DFT results

Compound  Symmetry  Case  Functional  Result
Mo₂Nb₂SSe₅  Pm  -  GGA-PBE  density of states within about 0.4 eV of the Fermi level 0.453 states/eV per atom; energy of mixing from NbMoSe3 and NbMoS3 in the P21/m structure 24.50 meV/atom
Hf₃O₈Zr(100) slab  Cmmm  3.4 Å film  r²SCAN  surface energy 2.26 J/m2
N₃Sc₂Y(110) slab  I4/mmm  4.6 Å film  HSE06  electron affinity 2.01 eV
Hf₂SSe₂Te  P3m1  neutral sulfur-on-hafnium antisite (next to 3 Se and 3 Te), 24-atom cell  r2SCAN+D3(BJ)  density of states within about 0.4 eV of the Fermi level 0.115 states/eV per atom